BaN8Si6 (space group Imm2, #44) | Boltzmann equation in the hybrid HSE06 | coherence fraction κ_C/κ_L at room temperature (HSE06, BTE): 1.51 % | mean relative phonon linewidth at room temperature (HSE06): 0.5 % | Tr(κ_ph)/3 at room temperature at the HSE06 level: 20.98 W/(m K)
Al4BeCl2Na8O24Si7 (space group P-4, #81) | HSE06 | calculated band gap: 5.9 eV
B2LaRh3 (space group P6/mmm, #191) | r²SCAN | 300 K resistivity of 8-nm-wide square nanowires from r2SCAN, corrected for spin-orbit interaction where applicable: 18.4 μΩ·cm | electron Drude lifetime τ_D at room temperature from r2SCAN, with spin–orbit correction if any: 5.8 fs | phonon contribution to the resistivity at 77 K from Ziman's formula with the r2SCAN functional and any spin-orbit coupling (SOC) correction: 5.60 μΩ·cm | Drude plasma energy at the r2SCAN level, with any correction for the spin-orbit interaction: 5.16 eV | temperature coefficient of resistivity (TCR) due to electron-phonon scattering at room temperature: 0.372 % per K | resistivity along the most resistive direction divided by that along the least resistive (r²SCAN, any spin-orbit correction included): 4.39
SrSb2 (space group P21/m) | r²SCAN+rVV10 | net magnetic moment μ: 0.0 Bohr magnetons per atom